DFT results

MnP-type PtGe (1 0 0) surface [Pnma], film 11.5 angstroms in thickness / DFT-PBEsol / E$_{surf}$: 1.55 J m-2
AgCuAl [C2/m], (100) surface, 19.7 Å film / DFT-PBEsol / E$_{surf}$: 1.25 J m-2
antifluorite K2PtCl6(110) surface [Fm-3m], 13.7 Å slab / PET-OMat-S (machine-learned potential) / E$_{surf}$: 0.08 J m-2
Ge2STe [Cm], (010) surface, 8.0 Å film / MACE-MPA-0 (machine-learned potential) / E$_{surf}$: 0.15 J m-2